[optB88-vdW//rev-vdW-DF2] reaction HiPr-amd* → iPr-amd* + H* on Co(0001), HiPr-amd: N,N'-diisopropylacetamidine, iPr-amd: N,N'-diisopropylacetamidinate (remark: the same calculation in rev-vdW-DF2 missed its lab check): activation barrier relative to the adsorbed reactant = 0.79 eV, apparent activation energy relative to the gas-phase reactant = -0.77 eV
[r2SCAN+rVV10//rev-vdW-DF2] CH3NC(CH3)N(a) → CH3CNCH3(a) + N(a) on the (110) face of CsCl-prototype RuSi terminated by both Ru and Si (remark: the same calculation in rev-vdW-DF2 missed its lab check): activation barrier relative to the adsorbed reactant = 0.67 eV
[RPBE//rev-vdW-DF2] *MoO(C2H5)Cl3 → *MoO(C2H4)Cl3 + *H over Mo(110) (remark: only an estimate, as no saddle converged): activation barrier relative to the adsorbed reactant = 0.29 eV
[r2SCAN+rVV10//rev-vdW-DF2] surface reaction CH3NH_ads → CH2NH_ads + H_ads on CoAl(110), Al/Co termination (remark: the same calculation in rev-vdW-DF2 missed its lab check; the slab's lower magnetic state isn't used): activation barrier relative to the adsorbed reactant = 0.40 eV
[r2SCAN+rVV10//rev-vdW-DF2] BH2OC(CH3)(CHC(CH3)(O))* → BHOC(CH3)(CHC(CH3)(O))* + H* on Ir(111) (remark: the same calculation in rev-vdW-DF2 missed its lab check; the barrier may be far too high, as the path may not begin at the reactant's lowest pose; an earlier saddle may be higher): activation barrier relative to the adsorbed reactant = 0.46 eV, apparent activation energy relative to the gas-phase reactant = -2.24 eV
[r2SCAN+rVV10//rev-vdW-DF2] the reaction CH3CH2CH2CH2* → CH3CH2CH2CH* + H* on Al-terminated RuAl(100) (remark: the same calculation in rev-vdW-DF2 missed its lab check): activation barrier relative to the adsorbed reactant = 1.91 eV
[optB88-vdW//rev-vdW-DF2] the reaction SiCl2F* → SiCl2* + F* on Si-terminated PtSi(011) (axes b < a < c) (remark: the same calculation in rev-vdW-DF2 missed its lab check): activation barrier relative to the adsorbed reactant = 0.65 eV
[r2SCAN+rVV10//rev-vdW-DF2] splitting of chemisorbed NbF4 into adsorbed NbF3 and a fluorine adatom on Si-terminated NbSi2(10-12) (remark: the same calculation in rev-vdW-DF2 missed its lab check; the surface itself rearranges): activation barrier relative to the adsorbed reactant = 0.18 eV
[rev-vdW-DF2] *CH3COH → *CH2COH + *H over Rh(111) (remark: this method missed its lab check): activation barrier relative to the adsorbed reactant = 0.49 eV
[optB88-vdW//rev-vdW-DF2] *CH3CH → *CH3C + *H over Ru(0001) (remark: the same calculation in rev-vdW-DF2 missed its lab check): activation barrier relative to the adsorbed reactant = 0.03 eV
[rev-vdW-DF2] the reaction Ta(NH3)Br5* → Ta(NH3)Br4* + Br* on N-terminated ε-TaN(10-11) (remark: this method missed its lab check; the saddle is mainly another motion than the bond's breaking): activation barrier relative to the adsorbed reactant = 0.07 eV
[optB88-vdW//rev-vdW-DF2] SiH3N(CH3)2(a) → SiH2N(CH3)2(a) + H(a) on the Si-terminated (112) face of the tetragonal polymorph of WSi2 (remark: the same calculation in rev-vdW-DF2 missed its lab check; the saddle has no imaginary mode on a rigid slab): activation barrier relative to the adsorbed reactant = 0.41 eV, apparent activation energy relative to the gas-phase reactant = -0.92 eV